First-principles data

CsRbWO4 [I-4] by PBEsol -> Hill shear modulus 2.45 GPa, Young's modulus (Voigt–Reuss–Hill average) 7.01 GPa, C11 24.26 GPa, C12 15.97 GPa, C13 14.04 GPa
Cd3Hg2Se5 [Imm2] by GW (G₀W₀@r²SCAN) -> calculated E_g^dir 0.541 eV
AlMo5W4 [P4/mmm], fixed Ta5W4Al cell by PBEsol -> C33 295.3 GPa, C44 71.05 GPa, Voigt-Reuss-Hill Poisson ratio ν_VRH 0.303, longitudinal acoustic velocity (polycrystalline average) 4.977 km s⁻¹, transverse wave speed c_T in a polycrystalline solid 2.644 km s⁻¹, Debye temperature from elastic constants 345.4 K
AlCsS2 [C2/c], uniaxial strain ∥ [010]: -0.75% by r2SCAN -> hole effective mass m_h* harmonically averaged over directions 1.944 m_0, elastic strain energy 0.135 meV/atom, axial stress under uniaxial loading (tensile positive) -0.146 GPa